hexagonal Mg3La (P63/mmc, #194) by DFT (r2SCAN) → electron-phonon resistivity at 300 K 110 μΩ cm
tetragonal Mg4ZnSn (P4/mmm, #123) by DFT-PBEsol → electron-phonon resistivity at 300 K 10 μΩ cm
tetragonal V2MoSi (P42/mmc, #131) by DFT-PBEsol → electron-phonon resistivity at 300 K 65 μΩ cm
orthorhombic La2PtNiZn4 (Amm2, #38) by DFT-PBEsol → electron-phonon resistivity at 300 K 35 μΩ cm
orthorhombic Si5C (Imm2, #44) by DFT-PBEsol (remark: doubtful) → electron-phonon resistivity at 300 K 68 μΩ cm
hexagonal Zr2NbB6 (P6/mmm, #191) by DFT-PBEsol → electron-phonon resistivity at 300 K 6 μΩ cm
tetragonal ZrVSn (P4/nmm, #129), on the lattice of ZrTiSn by DFT-PBEsol → electron-phonon resistivity at 300 K 67 μΩ cm
orthorhombic ZrTiNb2N4 (Pmm2, #25) by DFT-PBEsol → electron-phonon resistivity at 300 K 23 μΩ cm
tetragonal LaLuH4 (P4/mmm, #123), 1 + 1 superlattice by DFT-PBEsol → electron-phonon resistivity at 300 K 19 μΩ cm
trigonal HfZrSnC (P-3m1, #164) by DFT-PBEsol (remark: doubtful) → electron-phonon resistivity at 300 K 17 μΩ cm
TaTiSi4 (C2/m) by DFT-PBEsol → electron-phonon resistivity at 300 K 17 μΩ cm
cubic ScRhCuMg (F-43m, #216) by DFT (r2SCAN) (remark: doubtful: two programs disagree under PBEsol) → electron-phonon resistivity at 300 K 16 μΩ cm